Calculated properties

transition-state theory on HSE06-D3(BJ)//r2SCAN+rVV10 (no better than guessing on published processes) run on OH-terminated amorphous WO3 (4.1 groups/nm², a model for natively oxidized W) compared to OH-terminated amorphous SiO2 (4.1 groups/nm²), initial uptake of (2,4-dimethylpentadienyl)(ethylcyclopentadienyl)ruthenium with no inhibitor, precursor at 10 Pa (remark: r2SCAN+rVV10 missed its lab check on sticking probabilities; first steps on ideal surfaces, not a film's selectivity; one patch of a glass that a learned potential made; the limits are for a further step that takes 1 s or no time; the slab has a lower form; this approach missed its lab check on selectivity; uptake on SiO2 is rough) finished: lower-bound log₁₀ uptake-rate ratio, oxidised W/SiO2, at 150 °C = -0.1, upper limit of log10 of the uptake rate on oxidised W over that on SiO2 at 150 °C = 7.9